Simulation summary

r²SCAN on HSE06 geometries run on diamond cubic silicon (Fd-3m), gold-antimony pair (Au_Si–Sb_Si), net charge -1, electron spin 1/2, roughly Cs local symmetry finished: N↑ − N↓ summed over all Au atoms = 0.18 electrons, N↑ − N↓ summed over all Sb atoms = 0.00 electrons, N↑ − N↓ summed over all Si atoms = 0.81 electrons
PBEsol on HSE06 geometries run on rutile germania, gold dopant on a germanium site, -1 charge state, total spin 1, close to D2h finished: N↑ − N↓ summed over all Au atoms = 0.91 electrons, N↑ − N↓ summed over all Ge atoms = 0.09 electrons, N↑ − N↓ summed over all O atoms = 1.01 electrons